Simulation summary

Calculations on orthorhombic TbCoSi2 in Cmcm with r²SCAN yield an interband contribution to ε2 at 0.5 eV of 42, an interband contribution to ε2 at 0.75 eV of 33, an interband contribution to ε2 at 1 eV of 21, an interband contribution to ε2 at 1.25 eV of 16, an interband contribution to ε2 at 1.5 eV of 14 and an interband contribution to ε2 at 2 eV of 10.

Calculations on monoclinic ThP2N4 in C2 with r²SCAN yield a cell volume per atom of 12.2 Å³/atom.